DFT results

Calculations on TiSiO4 (Cmmm) with rigid-ion Morse (force field) yield a lowest optical phonon at the zone centre (negative if imaginary) of 37.90 cm⁻¹. With LDA, we obtain for Zn3Cd2S3Se2 (R3m) (+3% uniaxial strain along [0001], other dimensions held) an energy relative to the unstrained cell of 7.786 meV/atom and a uniaxial stress, positive in tension of 3.664 GPa.